Calculated properties

We ran r2SCAN meta-GGA on CsLiCrO4 (cesium lithium chromate) (space group F-43m) and found that its total magnetic moment per atom is 0.00 μB/atom.

We ran r2SCAN meta-GGA on CaAuN (space group P42/mmc) and found that its total magnetic moment per atom is 0.00 μB/atom.

We ran r²SCAN+rVV10 on Na2CdSe2 (space group I-42d) and found that its total magnetic moment per atom is 0.00 μB/atom.

When Zn2P2Se6 (zinc phosphorus triselenide) (space group R-3) is calculated with HSE06+D3, the total magnetic moment per atom is 0.00 μB/atom.

When CsTlI2F4 (space group R-3m) is calculated with r2SCAN meta-GGA, the total magnetic moment per atom is 0.00 μB/atom.

We ran HSE06+D3 on AlI3 (space group R-3) and found that its total magnetic moment per atom is 0.00 μB/atom.

We ran r2SCAN meta-GGA on BaSnGe3O9 (space group P-6c2) and found that its total magnetic moment per atom is 0.00 μB/atom.

When KCaP (space group Pnma) is calculated with r²SCAN+rVV10, the total magnetic moment per atom is 0.00 μB/atom.

We ran r²SCAN+rVV10 on Pb3Po2Se (space group P-3m1) and found that its total magnetic moment per atom is 0.00 μB/atom.

When TiGaPo (space group P4/nmm) is calculated with r²SCAN+rVV10 (remark: the magnetic order is undecided), the total magnetic moment per atom is 0.00 μB/atom.

We ran r2SCAN meta-GGA on NbO2F (niobium dioxyfluoride) (space group Cm) and found that its total magnetic moment per atom is 0.00 μB/atom.

When Rb2Po2O5 (space group Ima2) is calculated with r2SCAN meta-GGA, the total magnetic moment per atom is 0.00 μB/atom.

We ran r²SCAN+rVV10 on Hg3Br2 (space group C2/m) and found that its total magnetic moment per atom is 0.00 μB/atom.

When Zn3SiAs2Te2 (space group C2) is calculated with r²SCAN+rVV10, the total magnetic moment per atom is 0.00 μB/atom.

We ran r2SCAN meta-GGA on RbH3ClF3 (space group R3) and found that its total magnetic moment per atom is 0.00 μB/atom.

We ran r²SCAN+rVV10 on NaCaF3 (space group R3c) and found that its total magnetic moment per atom is 0.00 μB/atom.

When RuBe2 (space group I4/mmm) is calculated with r2SCAN meta-GGA, the total magnetic moment per atom is 0.00 μB/atom.

We ran r2SCAN meta-GGA on PbTaSe2 (space group P-6m2) and found that its total magnetic moment per atom is 0.00 μB/atom.

When Cs2Ba2NH3 (space group R-3m) is calculated with r²SCAN+rVV10, the total magnetic moment per atom is 0.00 μB/atom.

When Th2AlH4 (space group I4/mcm) is calculated with r2SCAN meta-GGA, the total magnetic moment per atom is 0.00 μB/atom.

We ran DFT (PBEsol) on Li3BaC2 (space group C2/m) and found that its total magnetic moment per atom is 0.00 μB/atom.

We ran r2SCAN meta-GGA on K3AlBiAs (space group Pmc21) and found that its total magnetic moment per atom is 0.00 μB/atom.

When CsUO3I (space group Cmcm) is calculated with r2SCAN meta-GGA, the total magnetic moment per atom is 0.00 μB/atom.

We ran DFT (PBEsol) on Sr2Tl3Pb3 (space group P-6m2) and found that its total magnetic moment per atom is 0.00 μB/atom.